isolated neutral Mg–Bi atom pair, lowest electronic state found, positive if the Bi end is positive | scalar-relativistic r²SCAN | dipole moment (2 Å apart): -3.31 D | dipole moment (2.2 Å apart): -3.79 D | dipole moment (2.4 Å apart): -4.10 D | dipole moment (2.6 Å apart): -0.52 D
rutile GeO2 (P42/mnm), Ag on Ge's site, in its lowest form at each charge | DFT-HSE06 (remark: the supercell may bias an open shell's anisotropy; not checked against measurements) | transition level above the valence band top at a hydrostatic volume change of -1.5% (0/-1): 1.527 eV | transition level above the valence band top at a hydrostatic volume change of +1.5% (0/-1): 1.445 eV | transition level above the valence band top at -2% biaxial strain in the (001) plane (0/-1): 1.477 eV | transition level above the valence band top at +2% biaxial strain in the (001) plane (0/-1): 1.528 eV | transition level above the valence band top at -1% strain under uniaxial stress along [100] (0/-1): 1.488 eV | transition level above the valence band top at +1% strain under uniaxial stress along [100] (0/-1): 1.494 eV
β-Si₃N₄(0001) surface with 6.0 NH₂ and 6.0 NH groups per nm², F atom (in F4H2NW; bonded to W; accepting an H bond from N; one of 3 alike) of the adsorbed product of the step N-WF5* + NH3 → N-WF4(NH2)* + HF (earlier: WF6 binds at N-H and loses F as HF), coverage 0.67 per nm² | PBEsol ΔSCF on r²SCAN+rVV10 geometries (remark: its lab check passed, but had no case like this; the product may have lower forms) | core-level F 1s binding energy (from the vacuum level of the adsorbate-free surface, calibrated to one measured line): 688.23 eV
β-CdAu, r2SCAN structure | DFT-HSE06 (remark: the lattice has imaginary phonons at 295 K in one or more functionals) | ballistic conductance per area (across the (001) plane): 0.809 ×10¹⁵ S/m² | ballistic conductance per area (across the (110) plane): 0.791 ×10¹⁵ S/m² | ballistic conductance per area (across the (111) plane): 0.827 ×10¹⁵ S/m²
interstitial H near the interface of amorphous HfO2 on monolayer WSe2, 0.4 Å into the monolayer WSe2 from interface 1, bonded to 1 O at charge +1, bonded to 1 Hf at charge -1 | HSE06+D3(BJ) (remark: one site in one model; one charge is only metastable; its depth differs with its charge; this method missed its lab check) | transition level above valence band of amorphous HfO2 (0/-1): 2.23 eV | transition level below conduction band of amorphous HfO2 (0/-1): 3.33 eV
amorphous In-Ga-Zn-O (In:Ga:Zn = 2:1:2), In atom (bonded to 6 O at 2.11 to 2.23 Å), defect-free, quenched sample 2 | DFT-r2SCAN (remark: such values missed their lab check, which had only other elements; a learned potential made the glass) | quadrupole coupling C_Q of ¹¹⁵In: 120 MHz | field-gradient asymmetry η: 0.58
perovskite SrTiO3, (001) film clamped to the lattice of CaRuO3, space group I4cm | DD-PBE0 on r²SCAN+rVV10 geometries (remark: not checked against measurements) | theoretical band gap: 3.67 eV
gas-phase dissociative electron attachment e⁻ + ZnEt(OMe) → Zn(OMe)⁻ + C2H5 | ωB97M-V//ωB97X-D3(BJ) (remark: not checked against measurements) | thermochemical threshold energy at 0 K: 1.27 eV